a free-standing (111) film of 10 cation layers cut from monoclinic (P21/c) Hf0.5Zr0.5O2, Hf and Zr in alternate planes, bare | r²SCAN+rVV10 (remark: the same calculation in HSE06 missed its lab check; the k-mesh can miss a band edge) | bulk-referenced ionization potential on the side with the higher vacuum level: 7.34 eV | ionisation energy I from bulk E_v at the face with lower E_vac: 7.29 eV